Calculated properties

At the r2SCAN level, NbPd2 in Immm (+1% uniaxial strain along [100]) shows an average DOS within approximately ±0.2 eV of the Fermi level of 0.594 states/eV per atom, an avg. Fermi velocity vF of 5.507 10⁵ m/s, a strain energy per atom of 0.852 meV per atom and a uniaxial stress σ (positive in tension) of 1.541 GPa.

According to RPA@PBEsol, FeCoAl in I4mm, #107 (remark: doubtful: it includes the strain energy of another functional's geometry) has an E_f of -0.2 eV/atom.

At the PBEsol level, Ba2BiTaO6 in C2/m (-1.5% uniaxial strain along [010]) shows an effective mass of electrons of 0.47 mₑ.

At the rSCAN level, CuGaSe2 in P42/m shows an E_f of -0.4 eV/atom. Experiment gives CuGaSe2 (I-42d) a formation enthalpy of -316.6 kJ/mol.

According to BEEF-vdW, Fe4CoPt3 in P4/mmm, #123 has a total magnetic moment per atom of 1.8 Bohr magnetons per atom.

At the PBEsol level, Y3P2Bi in P-3m1, #164 (P = 2 GPa) shows an average DOS within approximately ±0.4 eV of the Fermi level of 0.291 states/eV per atom.

At the MACE-MPA-0 (machine-learned potential) level, CuHg2GaSe3S in Cm, #8 (ordered Cm structure with 50% unlike-atom pairs) shows an average volume per atom of 26 A^3/atom.

At the HSE06 level, ZrBi in P213, #198 (remark: without LO-TO splitting) shows a highest-frequency Γ mode without LO–TO splitting of 187 cm^-1.

According to PBEsol, AgCuSnTe3 in P21/m, #11 has a lattice constant a of 8.218 Å, a b of 4.289 Å, a c-axis length of 8.630 Å, a ρ_calc of 7.351 g/cm3, a mean nearest-neighbour (NN) spacing of 2.749 Å and an interaxial angle β in the conventional cell of 91.83 deg.

According to PET-OMat-S+D3(BJ) (machine-learned potential), BaFeTeO6 in P312, #149 has an average volume per atom of 15 A^3/atom.

At the MACE-MPA-0 (machine-learned potential) level, Fe7Al in I4/mmm, #139 ((001) biaxial strain, ε = +2.4%) shows an average volume per atom of 12 A^3/atom.

According to HSE06, VRuGa in P63/mmc, #194 has an average DOS within approximately ±0.2 eV of the Fermi level of 0.474 states/eV per atom, a GH of 54.76 GPa, an E_Hill of 151.9 GPa, a C11 of 370.7 GPa, a C12 of 213.8 GPa and a C13 of 95.58 GPa.

At the revTPSS level, CsGaSe2 in Immm, #71 (P = 8 GPa) shows an average volume per atom of 26 A^3/atom.

According to HISS, CaTiH5 in Imma, #74 has an average volume per atom of 12 A^3/atom.

At the PBEsol level, ZnInGaSe3Te in P1 (P1 order with 50% unlike pairs) shows an average volume per atom of 27 A^3/atom.

At the r2SCAN level, Fe5Pb in P4/mmm, #123 shows a bulk modulus B0 of 96 GPa.